DFT results

Q: What does r2SCAN+rVV10 give for the removal of one surface atom as H2O(g) on rearranged form of fluorinated β-Ga2O3(010), with terminal F and bridging F, after adsorbing 1.5 HF per nm² (1.37 nm² cell) (remark: not checked against measurements; a rebuilt layer, which a real surface needn't reach; an upper bound)?
A: The energy cost of removal at the easiest site found, with any ligands abstracted from the surface is 1.73 eV.

Q: What does B3LYP-D4/C-PCM give for the first intermediate in the aqueous cleavage of the Si-O bond of SiF3-OSiH3 (a cluster model of SiO2) by HF2⁻ with NH4⁺ (3 further explicit waters, etchant at 1 mol/L, its parts already together, associative path; at this point: adduct)?
A: The internuclear distance of the scissile Si–O bond to the leaving group is 1.641 Å.